crystal; symmetry; case; functional; remark; result; experiment
layered LiTiO₂; -; chlorine incorporated on the oxygen sublattice (Cl_O), 1 in 14; PBEsol; -; "lattice constant a 2.908 Å; lattice constant c 15.16 Å; mean distance from the doped site to its 6 nearest neighbours 2.284 Å; change in volume per atom 4.561 %"; -
RhCo₂NiAl₄; P4/mmm; -; PBE; -; "lattice constant a 2.915 Å; lattice constant c 11.54 Å; density 6.561 g/cm³; mean distance to the nearest neighbour 2.500 Å; mean distance from Rh to its 14 nearest neighbours 2.730 Å"; -
ordered In₀.₅Al₀.₅N; R3m; -; HSEsol; -; "calculated widest gap near the Fermi level 1.912 eV; calculated gap between filled and empty levels 1.912 eV"; In0.5Al0.5N (alloy, wurtzite, P63mc): optical gap = 2.56 eV (film, sputtered on sapphire, degenerate n-type 10^20-10^21 cm-3, Burstein-Moss shifted)
ordered Sc₀.₅Al₀.₅N (11-20); R-3m; 7.6 Å film; PBEsol; -; ionization energy 3.7 eV; -
Li₄Mg₄As₃P; P-43m; -; PBEsol+D3(BJ); -; mean electron mass 0.29 m_e; -
ordered Cd₀.₈Hg₀.₂Te; I-4; -; PBEsol; -; "lattice constant a 10.27 Å; lattice constant c 6.492 Å; density 6.252 g/cm³; mean distance to the nearest neighbour 2.810 Å; shortest distance between two atoms 2.809 Å"; -
ZrSiO₄; P2; -; PBE; -; calculated band gap 4.8 eV; ZrSiO4 (body-centred tetragonal, I41/amd): band gap = 6.5 eV (approximate)
W₃Ni (111); Pm-3m; 11.2 Å film; PBE; -; work function 5.0 eV; -
Janus SnSSe; P3m1; sheet, 4 layers; PBE+D3(BJ); -; cleavage energy 0.4 J/m2; -
NiAg3; Pm-3m; -; PBE; -; "lattice constant a 4.003 Å; density 9.894 g/cm³; mean distance to the nearest neighbour 2.831 Å; shortest distance between two atoms 2.831 Å"; -
BiInAsSb; R3m; neutral bismuth-on-arsenic antisite (Bi_As), 28-atom cell, from the pure elements; PBE; doubtful: it includes the strain energy of another functional's geometry; defect formation energy 0.2 eV; -
ordered Hf₀.₅Zr₀.₅O₂; I-4m2; -; PBEsol; -; "lattice constant a 3.991 Å; lattice constant c 10.59 Å"; -
PtPdSe₂S₂; Pc; -; rev-vdW-DF2; -; energy of formation -0.3 eV/atom; -
In₅GaP₆; P3m1; -; PBE; -; bulk modulus 61 GPa; -
MgSiO₃; C2/m; -; MACE-MPA-0 (machine-learned potential); -; "shear modulus (Hill average) 57.33 GPa; Young's modulus (Hill average) 154.6 GPa"; "MgSiO3 (perovskite, Pnma): shear modulus = 177 GPa (298 K, Brillouin scattering); MgSiO3 (phase not stated): Young's modulus = 90 GPa (ceramic)"
NiSeS; P2₁/c; -; optB88-vdW; -; density of states within about 0.4 eV of the Fermi level 0.678 states/eV per atom; -
Ga₃Ge₂; R-3m; -; PBE; -; energy of formation 0.1 eV/atom; -
SnSi₄C₃Ge₂ (11-20); P3m1; 6.9 Å film; PW91; doubtful; density of states within about 0.2 eV of the Fermi level 0.156 states/eV per atom; -
Bi₂InSbTe₆; -; lead incorporated on the bismuth sublattice (Pb_Bi) (site 1 of 2) in a sheet, 1 in 4; PBEsol; doubtful: the moment doesn't fit the electron count, so bands are partly filled on this k-mesh; "net spin moment of the cell 0.759 μB; largest spin moment on one atom 0.051 μB"; -
LaYO₃; P3m1; neutral vacant oxygen site (Va_O) (4-fold site), 30-atom cell; PBE; -; "mean outward shift of the defect site's first shell of neighbours 0.000 Å; largest shift of a host atom 0.100 Å"; -
TaNb₃N₄O₄; Cm; -; MACE-MPA-0 (machine-learned potential); -; bulk modulus 192 GPa; -
hexagonal Li₃P (11-20); -; 6.3 Å film; PBE; -; electron affinity 3.1 eV; -
SrHfZn₂ (110); P4/mmm; 7.4 Å film; MACE-MPA-0 (machine-learned potential); -; surface energy 0.7 J/m2; -
HfZrTi2Si4; P-1; In substituting for Si (next to 1 Hf, 2 Si, 4 Ti and 2 Zr), 1 in 16; PBEsol; -; substitution energy 2.0 eV; -